First-principles data

At the MS-PBEl level, In2ScYN4 (R3m) (remark: doubtful: it includes the strain energy of another functional's geometry) shows a formation energy from the elements of -0.68 eV per atom.